Calculated properties

compound; functional; nearest surface Rh distance from adsorbate C [Å]; nearest surface Rh distance from adsorbate O [Å]; longest C–H bond in the adsorbed species [Å]; d_max(C-C) within the adsorbate [Å]; d_C–O of the adsorbed species [Å]
adsorbed CH2CH(CH2)O on Rh(211); rev-vdW-DF2; 2.10; 2.03; 1.11; 1.52; 1.48